First-principles data

When trigonal Ga₆Se₅S in P3m1 (ε_[11̄00] = +1.6%, uniaxial) is calculated with PET-OMAD-S+D3(BJ) (machine-learned potential) (remark: without LO-TO splitting), the highest-frequency Γ mode without LO–TO splitting is 324 cm⁻¹.
When trigonal CGe₇ in P3m1 is calculated with PET-MAD-S 1.6 (machine-learned potential), the softest optical mode frequency at q = 0 (negative if unstable) is 53.51 cm⁻¹.